When YCu2Al3 (P6/mmm, no. 191) (+4.5% shear strain between [0001] and [11-20]) is calculated with GGA-PBEsol (remark: without LO-TO splitting), the highest-frequency Γ mode without LO–TO splitting is 472 cm^-1.

We ran PET-MAD-S 1.6 (machine-learned potential) on Ta2Ru (P-3m1, no. 164) (remark: without LO-TO splitting) and found that its highest-frequency Γ mode without LO–TO splitting is 185 cm^-1.

When CoPdCu2N (P4/mmm, no. 123) is calculated with MACE-MPA-0 (machine-learned potential) (remark: without LO-TO splitting), the highest-frequency Γ mode without LO–TO splitting is 514 cm^-1.

When K2PtCl6-type K2RuBr6 is calculated with r2SCAN meta-GGA (remark: doubtful: the run may have ended in a false, metastable or unconverged electronic or spin state; without LO-TO splitting), the highest-frequency Γ mode without LO–TO splitting is 228 cm^-1.